DFT results

At the PW6B95-D3(BJ)//ωB97X-D3(BJ) level, the gas-phase ligand exchange Ta((CH3)3CN)(N(CH3)2)3 + SiH2Cl2 → Ta((CH3)3CN)(N(CH3)2)2Cl + SiH2ClN(CH3)2 (remark: not checked against measurements) shows an enthalpy of the singlet transition state for step 1 of 2 relative to the separated reactants at 298 K of -23.6 kJ mol⁻¹.
At the PW6B95-D3(BJ)//ωB97X-D3(BJ) level, the gas-phase ligand exchange MoHCp(CO)3 + AlCl3 → MoHCl(CO)3 + AlCpCl2 (remark: not checked against measurements) shows an enthalpy of the singlet transition state for step 1 of 2 relative to the separated reactants at 298 K of 62.9 kJ mol⁻¹.